Simulation summary

Q: What does DFT (r2SCAN) give for CsCl-type CsH (Pm-3m)?
A: The electron band mass is 0.55 m0.

Task: estimate the DFT (r2SCAN) result for PbO (P4/nmm).
Answer: electron band mass 0.51 m0

Task: estimate the r²SCAN+rVV10 result for NaTlBi2S4 (P2/m).
Answer: electron band mass 0.21 m0

Task: estimate the r²SCAN+rVV10 result for CaSnAsBr3 (P3m1).
Answer: electron band mass 0.17 m0

Task: estimate the DFT-PBE result for Li2PbO2 (P-3m1).
Answer: electron band mass 0.63 m0

Q: What does DFT (r2SCAN) give for Si3H2S (C2/m)?
A: The electron band mass is 0.52 m0.

Task: estimate the r²SCAN+rVV10 result for Cd5Te4Cl2 (P-4m2).
Answer: electron band mass 0.13 m0

Task: estimate the DFT (r2SCAN) result for NaLaGe2Se4 (Cm).
Answer: electron band mass 0.43 m0

Q: What does r²SCAN+rVV10 give for molybdenum dioxydibromide (MoO2Br2) (Cc)?
A: The electron band mass is 1.07 m0.

Task: estimate the DFT (r2SCAN) result for KSbO2 (C2/c).
Answer: electron band mass 0.73 m0

Task: estimate the DFT (r2SCAN) result for LiBa2CuAs2 (P-6m2).
Answer: electron band mass 1.47 m0

Q: What does DFT (r2SCAN) give for BeSnO3 (R-3c)?
A: The electron band mass is 0.39 m0.

Task: estimate the r²SCAN+rVV10 result for Pb2HgO2Cl2 (C2/m).
Answer: electron band mass 0.53 m0

Task: estimate the DFT (r2SCAN) result for Ge4Te3I2 (Cm).
Answer: electron band mass 0.53 m0

Q: What does DFT (r2SCAN) give for Ba2PbWO6 (Fm-3m)?
A: The electron band mass is 1.75 m0.

Q: What does DFT (r2SCAN) give for InSn2Br5 (I4/mcm)?
A: The electron band mass is 0.46 m0.